DFT results

Crystal & Space group & System & Theory & Result \\
\hline
Zr$_5$Pb$_3$Si & P6$_3$/mcm, no. 193 & (0001) slab & r2SCAN & surface energy per unit area 1.53 J/m^2 \\
W$_3$B & Cmcm, no. 63 & (131) slab & r2SCAN & surface energy per unit area 3.34 J/m^2 \\
SrTbF5 & C2/c & - & r2SCAN & crystallographic density D$_x$ 5.92 g cm⁻³; formation energy with respect to competing phases 20 meV per atom \\
Mg2HgCdSe4 & P-4m2 & - & r2SCAN+rVV10 & magnetic moment per atom 0.00 μB per atom \\
Na$_2$SrMnV$_2$O$_8$ & P2$_1$/c, no. 14 & point defect Ne$_{i}$ & r2SCAN+U & E$_{bind}$ (single Ne interstitial) -1.08 eV; effective volume of one added neon atom 9.9 Å3; net cell magnetic moment change ΔM for one added Ne atom 0.00 μB \\
AlCrO$_3$ & P2$_1$/m, no. 11 & - & r2SCAN+U+rVV10 & magnetic moment per atom 0.00 μB per atom \\
Pd$_6$SnSb & P4/mmm, no. 123 & (201) slab & r2SCAN & r2SCAN E$_{ad}$(OH) 0.58 eV \\
K$_2$Zn$_2$O$_3$ & P2$_1$/c, no. 14 & point defect Co$_{i}$ & the study of a defect (r2SCAN, against HSE06's band edges) & defect formation enthalpy at mid-gap E$_F$ under the growth conditions most favourable to the defect 2.35 eV; interstitial formation energy at mid-gap (elemental reference) 2.35 eV \\
AuNbF$_6$ & R$\bar{3}$, no. 148 & - & r2SCAN & crystallographic density D$_x$ 5.17 g cm⁻³; cohesive energy (E$_{coh}$) 4.45 eV/atom \\
barium hypomanganate & R$\bar{3}$m, no. 166 & (0001) slab & r2SCAN & energy of adsorption of H$_2$O at a metal or metalloid ion site -0.86 eV; energy of adsorption of NH$_3$ at a metal or metalloid ion site -0.57 eV; cation-site adsorption energy of H$_2$O relative to that of NH$_3$ -0.30 eV \\
Ba2CaTi3O9 & P4/mmm & - & r2SCAN+rVV10, averaged at 300 K & direction-averaged hole mass 2.01 m_e \\
Sr$_6$La$_2$Al$_5$Ta$_3$O$_{24}$ & R$\bar{3}$m, no. 166 & (11$\bar{2}$0) slab & r2SCAN & electron affinity (semilocal DFT) 2.49 eV; semilocal ionisation potential IP = E$_{vac}$ − E$_V$ 6.58 eV \\
shortite Na$_2$Ca$_2$(CO$_3$)$_3$ & - & - & an estimate of Ce³⁺'s light (r2SCAN+U ΔSCF and a learned potential's force constants) & estimated Ce³⁺ Stokes shift 0.31 eV; est. emission FWHM per band (Ce³⁺ doublet, 300 K) 232 meV \\
Cu$_2$HgGeSeS$_3$ & Pmn2$_1$, no. 31 & - & the study of doping limits (r2SCAN, against HSE06's band edges) & E$_F$ − E$_V$ at the p-type doping limit 0.14 eV; upper limit of the Fermi level under n-type doping, measured down from the CBM 0.198 eV \\
Ag$_2$HgSiSe$_4$ & Pmn2$_1$, no. 31 & - & HSE06 & calculated electronic band gap 1.03 eV \\
HfCoGe$_2$ & Pbam, no. 55 & - & r2SCAN & cell volume per atom 15.1 A^3/atom \\
HgGa2S2 & R-3m & - & vdW-DF3-opt2 & ΔH$_f$ -0.52 eV/atom \\
Mg$_3$Pd$_4$Sb & R$\bar{3}$m, no. 166 & - & r2SCAN+rVV10 & shear modulus 41 GPa; elastic modulus 111 GPa \\
PrAl22O34 & P1 & - & r2SCAN & ΔH$_f$ -3.25 eV/atom \\
wolfram & - & - & r2SCAN+rVV10 & magnetic moment per atom 0.00 μB per atom \\
Rb$_4$SCl$_2$ & I4$_1$/amd, no. 141 & - & r2SCAN+rVV10 & cell volume per atom 36.7 A^3/atom \\
Th4Ge3N2 & C2/m & (20-3) surface & r2SCAN & WF 3.59 eV \\
CrPd$_6$Te$_2$ & I4mm, no. 107 & - & r2SCAN & crystallographic density D$_x$ 9.51 g cm⁻³; formation energy with respect to competing phases 25 meV per atom; cohesive energy (E$_{coh}$) 3.89 eV/atom; density of states at the Fermi level 0.77 per eV per atom \\
ilmenite zinc tin trioxide & - & - & r2SCAN & r2SCAN high-frequency relative permittivity 4.24 \\
Ga(NH$_3$)$_3$F$_3$ & P2$_1$/c, no. 14 & - & r2SCAN+rVV10 & self-trapped hole level depth 4.14 eV; self-trapping energy E$_{ST}$ of a hole 1.665 eV \\
TiFe$_7$ & Im$\bar{3}$m, no. 229 & (310) slab & r2SCAN & surface energy per unit area 2.44 J/m^2 \\
BiNbO4 & Cmc21 & (010) surface & r2SCAN & surface energy per unit area 0.69 J/m^2 \\
Ba$_3$O & R$\bar{3}$, no. 148 & (11$\bar{2}$3) slab & r2SCAN & WF 2.61 eV \\
Ag2InGaTe2Se2 & C2 & - & HSE06 with spin-orbit coupling & minimum direct gap minus fundamental gap from HSE06 with spin-orbit coupling 0.00 eV; E$_g$(HSE06) − E$_g$(HSE06+SOC) 0.19 eV \\
β-manganese(II) pyrovanadate & - & - & r2SCAN+U & Li insertion capacity 159 mAh/g \\
PrAsTe & Pnma & (111) surface & r2SCAN & surface energy per unit area 0.69 J/m^2 \\
SnGeTe2 & Pm & (010) surface & r2SCAN+rVV10 & electron affinity (semilocal DFT) 4.19 eV; semilocal ionisation potential IP = E$_{vac}$ − E$_V$ 4.33 eV \\